First-principles data

Q: What does r2SCAN+D3(BJ)-ATM give for ordered Hf₀.₂₅Zr₀.₇₅Si₂ [P1̄] (remark: doubtful: it includes the strain energy of another functional's geometry)?
A: The formation enthalpy is -0.67 eV/atom.

Q: What does rMS-RPBEl give for the K-In compound K₂In [P6/mmm]?
A: The formation enthalpy is 0.11 eV/atom.

Q: What does MACE-MPA-0 (machine-learned potential) give for silver chromium tin sulfide (Ag₂Cr₂SnS₆) [C2/c]?
A: The formation enthalpy is -0.46 eV/atom.

Task: estimate the PET-OMat-S (machine-learned potential) result for BaPt2P [I41/amd].
Answer: formation enthalpy -0.92 eV/atom